DFT results

C11b MoSi$_{2}$ bicrystal with W-for-Si substitution at its (112)[1$\bar{1}$0] symmetric tilt boundary, areal solute density 1.22 atoms/nm² | RPBE (remark: not checked against measurements) | segregation energy at the most favorable site relative to the corresponding bulk MoSi$_{2}$ site, negative if segregating: -2.36 eV